Q: What does r2SCAN give for an O atom (bonded to 1 Ga and 2 Zn at 1.84 to 1.97 Å) in amorphous In-Ga-Zn oxide (In:Ga:Zn = 3:2:1) (defect-free, quenched sample 8) (remark: such values missed their lab check; a learned potential made the glass)?
A: The nuclear quadrupole coupling constant C_Q of ¹⁷O is -4.38 MHz and the asymmetry parameter of the nuclear quadrupole interaction is 0.61.

Q: What does LAK on r²SCAN geometries give for an O atom (of a hydroxyl; neighbours Zn at 1.99 Å (which has 4 O), In at 2.17 Å (6 O), Ga at 2.27 Å (5 O); H at 0.982 Å; 0.98 Å from the defect) at interstitial H (charge +1; as a hydroxyl; nearest metals Zn at 2.3 Å, Ga at 2.6 Å, Ga at 2.7 Å, In at 2.9 Å and Zn at 2.9 Å) in amorphous indium gallium zinc oxide with an atomic ratio of In:Ga:Zn = 1:1:4 (remark: such values missed their lab check; a learned potential made the glass)?
A: The nuclear quadrupole coupling constant C_Q of ¹⁷O is -5.23 MHz and the asymmetry parameter of the nuclear quadrupole interaction is 0.44.